{"formula": "hexagonal NaBC₅", "sg": "P6̄m2", "case": "bands: hse06, direction: fastest, kelvin: 300, field: 100, length: 50", "xc": "ensemble Monte Carlo (on r²SCAN's valleys corrected by HSE06)", "peak drift velocity vp of electrons [10⁷ cm/s]": 3.12, "field E at which electron vd reaches 90% of v_max [kV/cm]": 22, "drop in electron drift velocity from its peak to its value at twice the peak field [%]": 6, "electron drift velocity vd at E = 100 kV/cm [10⁷ cm/s]": 2.92, "mean electron energy ⟨E⟩ (F = 100 kV/cm) [eV]": 0.475, "average electron transit velocity for the first 50 nm traveled in a 100 kV/cm field [10⁷ cm/s]": 4.12}
{"formula": "cubic Ba₂CuTaO₆", "sg": "Fm3̄m", "xc": "r²SCAN+U", "crystal density [g/cm3]": 7.78, "energy relative to competing phases [meV atom⁻¹]": 52}
{"formula": "cubic Ce₂GeN₄", "sg": "Fd3̄m", "xc": "HSE06", "calculated E_gap [eV]": 0.0}
{"formula": "tetragonal V₂O₅", "sg": "P4/n", "case": "temperature: 900, bands: hse06, carriers: electrons, doping: 19", "xc": "strained cells' levels (r²SCAN, without spin-orbit coupling)", "electron deformation potential [eV]": 1.9}